ScHf3Ti5 (P-62m, no. 189), species: CH4 O2; r2SCAN meta-GGA; energy given off on taking up CH4 5.55 eV per molecule; mass that the first step takes up as CH4 0.90 %; energy given off on taking up O2 12.86 eV per molecule; mass that the first step takes up as O2 2.6 %
CsHg4 (I4/mmm); r²SCAN+rVV10; density 9.75 g/cm³; energy above competing phases 10 meV/atom; cohesive energy 0.98 eV/atom; states at Fermi level 0.45 per eV per atom
AcSn3 (10-10) surface (P63/mmc, no. 194); r2SCAN meta-GGA; work function 2.93 eV
Y2O2Se (P-3m1, no. 164); r²SCAN+rVV10; volume 17.1 Å³/atom
Sc3N2H3 (R-3m); r2SCAN meta-GGA; density 3.88 g/cm³; energy above competing phases 25 meV/atom; cohesive energy 4.95 eV/atom; states at Fermi level 0.05 per eV per atom
La3AlO6 (Pnma), ion: Cu, by: interstitial, directions: 1; HSE06 (on a learned potential's structures, which DFT didn't relax again where its forces were small, with any size correction from that potential's own relaxations, and in HSE06's lattice); migration barrier for interstitial Cu along the easiest path, by HSE06 1.88 eV
LiGaO2 (Fd-3m, no. 227); r2SCAN meta-GGA; net magnetic moment 0.00 μB/atom
Mg9Zn2GaSe12 (Cm), (31-2) surface; r2SCAN meta-GGA; surface energy 0.48 J/m2